{"compound": "bare RuAl(110)", "system": "surface Al atom (bonded to 6 Ru and 3 Al, and to Ti of the adsorbate; 0.2 Å below the adsorbate-free surface's top heavy atom; one of 2 alike) beside intact adsorbed TiI4, coverage 1.00 per nm²", "method": "r²SCAN ΔSCF on r²SCAN+rVV10 geometries", "remark": "its lab check passed, but had no case like this; partly dissociated, with a bond stretched by over 18%; its calibration, in a metal, may not carry over; at best metastable, as a reacted form is lower", "Al 2p3/2 core-level binding energy (CLBE, Fermi-level reference, aligned to one measured peak) [eV]": 71.53}